Simulation summary

| formula | space group | system | method | remark | result |
|---|---|---|---|---|---|
| hydroxylated monoclinic HfO2(-111), with 2.3 terminal OH and 2.3 bridging OH per nm² | - | O atom (in C9H24HfN3O3; bonded to H and O; donating an H bond to O) of the adsorbed product of the step O-Hf(NEtMe)3* + O3 → O-Hf(NEtMe)2(NMeCHMe-OOOH)* (earlier: Hf(NEtMe)4 binds at O-H and loses NEtMe as HNEtMe), coverage 0.76 per nm² | PBEsol ΔSCF on r2SCAN+rVV10 geometries | its lab check passed, but had no case like this; the product may have lower forms; less sure, as electrons probably drifted into a level that the hole pulls down | O 1s core-electron binding energy (CEBE) from the adsorbate-free substrate's vacuum level on a scale anchored to one measured line 538.93 eV; O 1s binding energy shift relative to the substrate peak 3.58 eV |
| beta-N$_{4}$Si$_{3}$ | - | Si$_\text{N}$-V$_\text{N}$ complex, on the N site with 3 Si neighbours at a mean 1.73 Å and the N site with 3 Si neighbours at a mean 1.74 Å, net spin 0 μB at charge 0 and 1 μB at charge -1, in a metastable form at charge -1 | HSE06 | one charge is never the lowest (negative U); such values missed their lab check | reorganisation energy λ for q = 0, starting at the q = -1 equilibrium geometry 0.75 eV; Huang–Rhys factor in charge state 0, starting from the geometry of charge state -1 15; ħΩ (charge 0, 0/-1 configuration coordinate) 41 meV; reorganisation energy λ for q = -1, starting at the q = 0 equilibrium geometry 0.74 eV; Huang–Rhys factor in charge state -1, starting from the geometry of charge state 0 15; ħΩ (charge -1, 0/-1 configuration coordinate) 41 meV |
| slab model of the orthorhombic Pca21 HfO$_{2}$ (100) surface (free-standing, 6 cation layers) | - | polar axis c, 1×2 cell, bare, doped with 2 Gd for Hf and 1 O vacancy per 51 Å² cell, dopants in the second cation layer | LDA on r2SCAN+rVV10 geometries | the same calculation in r2SCAN+rVV10 missed its lab check; the doped film is only metastable with the dopants in the middle | seg. energy w.r.t. mid-slab (favorable if negative) -0.246 eV per Gd |
| polar Pca2₁ phase of Hf$_{0.5}$Zr$_{0.5}$O$_{2}$ with 6.25 cat.% Ge and 6.25 cat.% Ti | - | stress-free, one quasi-random Hf14Zr14Ge2Ti2O64 cell, single domain, axis 1 the long one and 3 along the polarization as counted from fluorite | r2SCAN+rVV10 | not checked against measurements; uncertain, as one strain is very soft; functionals disagree widely | piezoelectric tensor component d$_{33}$ -3.2 pm/V |
| gas-phase ligand exchange MoH2Cp2 + AlCl3 → MoHCp2Cl + AlHCl2 | - | - | PW6B95-D3(BJ)//ωB97X-D3(BJ) | not checked against measurements; the saddle lies below the separated products | H(TS) − H(separated reactants) at 298 K on the singlet (S = 0) surface 11.0 kJ mol⁻¹ |
| a-SiO$_{2}$ (4.1 OH/nm²) | - | reaction O-H* + Zr(NMe2)4 → O-Zr(NMe2)3* + HNMe2 (Zr(NMe2)4 = tetrakis(dimethylamido)zirconium) at a full inhibitor layer of acetic acid (bound by AcOH + OH* → C2H3O2* + H2O; 3.4 per nm²), less one molecule per cell,, 1.45 nm² cell | rev-vdW-DF2//r2SCAN+rVV10 | not checked against measurements; from a constrained structure, not a true saddle; one patch of a glass that a learned potential made; the slab has a lower form | E$_{TS}$ relative to the separated reactants -0.79 eV; activation energy E$_{a}$ referenced to the adsorbed state 0.01 eV |
| reaction Al(Cp)* → Al* + (Cp)* on Al/Co-terminated CoAl(110) | - | - | r2SCAN+rVV10//rev-vdW-DF2 | the same calculation in rev-vdW-DF2 missed its lab check; the slab's lower magnetic state isn't used | activation energy from the adsorbed reactant 1.10 eV; transition-state level on the energy profile, with the gas-phase reactant as zero -2.40 eV |
| H-covered Ru(0001) (θ = 1 ML, fcc sites) | - | N atom (in C6H19N2Si, which has no bond to the surface; bonded to H, 2 C and Si) of reacted SiMe2(NMe2)2 (turned into C6H19N2Si (with H from the slab, with no bond to the surface)), coverage 0.99 per nm² | r2SCAN ΔSCF on r2SCAN+rVV10 geometries | not checked against measurements; other products may be lower | initial-state part of the N 1s shift (relative to N bonded to 2 C and Si in gaseous SiMe2(NMe2)2, after adding the adsorbate-free surface's work function) 5.06 eV |
| amorphous In-Zn-O with In:Zn = 1:2 | - | 84 O atoms, defect-free, quenched sample 2 | HSE06 on r2SCAN geometries | such values missed their lab check; a learned potential made the glass | mean abs(C_Q) of O-17 over all sites 2.86 MHz; site-averaged magnitude of the ¹⁷O NMR quadrupolar coupling C_Q (12 sites with 3 metal atoms in the first coordination shell) 4.25 MHz; site-averaged magnitude of the ¹⁷O NMR quadrupolar coupling C_Q (69 sites with 4 metal atoms in the first coordination shell) 2.66 MHz; site-averaged magnitude of the ¹⁷O NMR quadrupolar coupling C_Q (3 sites with 5 metal atoms in the first coordination shell) 1.86 MHz |
| low-density amorphous InGaZnO$_{4}$ (5.24 g/cm³) | - | In atom (bonded to 6 O; to 5 O without the defect; 3.42 Å from the defect) at an O vacancy holding two H (charge 0; as two H on metals; the missing O was bonded to 2 In and 2 Zn; nearest metals In at 1.9 Å, In at 2.2 Å, Zn at 2.3 Å, Zn at 2.3 Å and Ga at 3.4 Å) | HSE06 on r2SCAN geometries | such values missed their lab check, which had only other elements; a learned potential made the glass; the sign means little, as η is near 1 | indium-115 quadrupolar coupling C_Q 236 MHz |
| 2×1-reconstructed (100) face of silicon with each row consisting of identically oriented NH$_{2}$–Si–Si–H dimers | - | band of the bend of NH bonded to two Si (the higher in wavenumber of 2 such; one mode per cell) at the reacting site after the step N-H* + SiMe3(NMe2) → N-SiMe3* + HNMe2, 1.2 nm² cell | rev-vdW-DF2 | not checked against measurements; the product may have lower forms | IR intensity per cell with the field normal to the surface 35 km/mol |
| intralayer interstitial Co in free-standing monolayer WSe$_{2}$ (2H phase) | - | - | dielectric-dependent range-separated hybrid r2SCAN | the same atoms are lower as another defect; such values missed their lab check | trap level E$_{t}$ − E$_{v}$ (+/0) 0.24 eV; trap depth E$_{c}$ − E$_{t}$ (+/0) 2.34 eV; absolute (+1/0) transition level (vacuum level = 0) -5.53 eV; trap level E$_{t}$ − E$_{v}$ (0/-) 1.62 eV; trap depth E$_{c}$ − E$_{t}$ (0/-) 0.95 eV; absolute (0/-1) transition level (vacuum level = 0) -4.14 eV |
| AlH(CH$_{3}$)F on Al-terminated Al$_{3}$Ta(110) | - | - | optB88-vdW//rev-vdW-DF2 | the same calculation in rev-vdW-DF2 missed its lab check | adsorption energy E$_{ads}$ (negative = bound) -2.00 eV; formation energy w.r.t. Al(s) + CH$_{4}$(g) + HF(g) + H$_{2}$(g) -2.52 eV |
| monoclinic ZrO2 | P21/c | vacancy of O next to interstitial H, charge -2, spin 1/2, on the O site with 4 Zr at a mean 2.21 Å, about C1 symmetry, nucleus: Zr with 1 H at 1.98 Å and 6 O at 2.12 to 2.31 Å, 3.28 Å from the atom with the most spin | HSE06 | hardly checked against measurements for such a metal; much of the isotropic part may be the PAW potential's error; the isotropic part is numerically unsure by about 3 MHz; the orbital term is left out, and may be large; the isotropic part lacks core polarization | ⁹¹Zr isotropic hyperfine coupling constant 8.21 MHz |
| 4H-CSi | - | Ga$_\text{Si}$, 4H polytype, hexagonal (h) Si site, charge -1, no free-carrier scattering, 1e20 defects/cm³, averaged over directions | HSE06 (partly with r2SCAN force constants) + T-matrix and Boltzmann transport | the same calculation in r2SCAN missed its lab check on dopants that give free carriers; the defect's scattering is probably a little low; from a small supercell, whose images affect the defect strongly | κ$_{ph}$ at 300 K for a 20 nm phonon-boundary scattering length 26.4 W m-1 K-1; κ$_{ph}$ at 300 K for a 100 nm phonon-boundary scattering length 58.0 W m-1 K-1; κ$_{ph}$ at 300 K for a 1000 nm phonon-boundary scattering length 107 W m-1 K-1 |
| Hg$_{2}$Na$_{3}$ | P4$_{2}$/mnm | r2SCAN structure | PBEsol | - | mean Fermi velocity v$_{F}$ 6.12 ×10⁵ m/s |